crystal; space group; experiment; theory; result
NiV2O6 (nickel metavanadate); P4_2/mnm; -; r2SCAN+U; "density 4.84 g/cm³; energy above competing phases 94 meV/atom"
AlOCl; Pmmn; density 2.6 g/cm³ (powder, X-ray density, X-ray diffraction); DFT-r2SCAN; "density 2.83 g/cm³; energy above competing phases -1 meV/atom; cohesive energy 5.21 eV/atom"
WTa2C2Te2; P-3m1; -; r2SCAN+rVV10; "density 11.84 g/cm³; energy above competing phases 274 meV/atom; cohesive energy 6.69 eV/atom; states at Fermi level 0.49 per eV per atom"
FeWCeB6; Imm2; -; DFT-r2SCAN; "density 8.38 g/cm³; energy above competing phases 38 meV/atom; cohesive energy 6.46 eV/atom; states at Fermi level 0.38 per eV per atom"
ordered Mg0.5Cd0.5; Pmma; -; DFT-r2SCAN; "density 5.44 g/cm³; energy above competing phases -19 meV/atom; cohesive energy 1.50 eV/atom; states at Fermi level 0.27 per eV per atom"
MnBr2 (manganese(II) bromide); I-42d; MnBr2 (hexagonal, P-3m1): density 4.39 g/cm³; r2SCAN+U+rVV10; "density 3.86 g/cm³; energy above competing phases 90 meV/atom"
Sc3FeC4; Immm; -; DFT-r2SCAN; "density 4.42 g/cm³; energy above competing phases -17 meV/atom; cohesive energy 6.40 eV/atom; states at Fermi level 0.25 per eV per atom"
CoAsS (cobalt sulfarsenide); Pca2_1; density 6.1 g/cm³ (cobaltite, 298 K); DFT-PBE; "density 6.34 g/cm³; energy above competing phases -83 meV/atom; cohesive energy 4.14 eV/atom"
La2Te3 (lanthanum(III) telluride); R-3c; La2Te3 (Th3P4-defect structure, I-43d): density 6.6 g/cm³; r2SCAN+D4; "density 6.35 g/cm³; energy above competing phases 77 meV/atom"
V2NiBr6; R-3; -; r2SCAN+rVV10; "density 4.81 g/cm³; energy above competing phases 0 meV/atom; cohesive energy 3.72 eV/atom"
Gadox (gadolinium oxysulfide); -; density 7.3 g/cm³ (Tb-activated phosphor); DFT-PBE; "density 7.25 g/cm³; energy above competing phases -102 meV/atom; cohesive energy 6.47 eV/atom"
rock-salt silver chloride; -; density 5.56 g/cm³ (single crystal, 293 K), cohesive energy 533.3 kJ/mol (enthalpy of atomisation at 298 K); r2SCAN+rVV10; "density 5.72 g/cm³; energy above competing phases -49 meV/atom; cohesive energy 2.91 eV/atom"
SnTl2Te2; Cm; -; r2SCAN+rVV10; "density 7.86 g/cm³; energy above competing phases 27 meV/atom; cohesive energy 2.93 eV/atom"
Rb3BAs2; C2/c; density 3.334 g/cm³ (monoclinic, single crystal, X-ray density); r2SCAN+rVV10; "density 3.41 g/cm³; energy above competing phases -44 meV/atom; cohesive energy 2.99 eV/atom"
Sb2O3; Ama2; "Sb2O3 (phase not stated): cohesive energy 4.14 eV per atom (heats of formation); Sb2O3 (valentinite, Pccn): density 5.7 g/cm³"; DFT-PBE; "density 4.32 g/cm³; energy above competing phases 6 meV/atom; cohesive energy 4.23 eV/atom"
AgYS2; P2_12_12_1; -; DFT-r2SCAN; "density 4.87 g/cm³; cohesive energy 4.78 eV/atom"
TiF2; P42/mnm; TiF2 (phase not stated): density 3.79 g/cm³ (powder, 298 K); r2SCAN+U; "density 3.56 g/cm³; energy above competing phases 83 meV/atom"
HgNiLaH2; P6_3/mmc; -; DFT-r2SCAN; "density 8.99 g/cm³; energy above competing phases 36 meV/atom; cohesive energy 3.22 eV/atom; states at Fermi level 0.55 per eV per atom"
BeCaPH; P3m1; -; DFT-r2SCAN; "density 2.49 g/cm³; energy above competing phases -94 meV/atom; cohesive energy 3.79 eV/atom"
Sn4La5; Cmce; -; DFT-PBE; "density 6.39 g/cm³; energy above competing phases -1 meV/atom; cohesive energy 4.54 eV/atom; states at Fermi level 0.79 per eV per atom"
ZrLu3BaN5; R3m; -; DFT-r2SCAN; "density 9.49 g/cm³; energy above competing phases 102 meV/atom; cohesive energy 6.22 eV/atom"
SbAsO3; Pna2_1; -; DFT-r2SCAN; "density 4.86 g/cm³; energy above competing phases 31 meV/atom; cohesive energy 4.08 eV/atom"
Rb2Gd4Pd2O9; C2/m; -; DFT-r2SCAN; "density 7.28 g/cm³; energy above competing phases 41 meV/atom; cohesive energy 5.59 eV/atom"
Cr3TeBr7; P3m1; -; r2SCAN+rVV10; "density 4.77 g/cm³; energy above competing phases 12 meV/atom; cohesive energy 3.17 eV/atom"
VCaSrO4; P4/nmm; -; r2SCAN+U; density 4.51 g/cm³
Cu4Sc3Si4; Immm; -; DFT-PBEsol; "density 5.18 g/cm³; states at Fermi level 0.21 per eV per atom"
ScLiSi2O6 clinopyroxene; C2/c; -; DFT-r2SCAN; "density 3.07 g/cm³; energy above competing phases -5 meV/atom; cohesive energy 6.37 eV/atom"
TiCrNaO4; P2/m; -; DFT-r2SCAN; "density 3.74 g/cm³; cohesive energy 5.65 eV/atom"
Co2Br3Cl; P3m1; -; r2SCAN+rVV10; "density 4.44 g/cm³; energy above competing phases 120 meV/atom; cohesive energy 3.24 eV/atom"
geversite (platinum diantimonide); -; density 10.91 g/cm³ (geversite, from X-ray cell); r2SCAN+rVV10; "density 10.71 g/cm³; energy above competing phases -199 meV/atom; cohesive energy 4.43 eV/atom; states at Fermi level 0.039 per eV per atom"
AuNa2KO2; Pnnm; -; DFT-r2SCAN; "density 4.86 g/cm³; energy above competing phases -22 meV/atom; cohesive energy 3.23 eV/atom"
NbSiCl8; P-1; -; r2SCAN+rVV10; "density 2.42 g/cm³; energy above competing phases 18 meV/atom; cohesive energy 3.75 eV/atom"